compound	space group	functional	remark	energy of mixing from Ga2AlP3 and Ga2AlAs3 in the Cc structure [meV/atom]
Ga4Al2As3P3	P1	MS2	doubtful: it includes the strain energy of another functional's geometry	9.321